1. Mn23FeO32 [P-1, no. 2]: r²SCAN+U nearest-neighbour Mn–O distance 1.92 Å, nearest-neighbour Fe–O distance 1.98 Å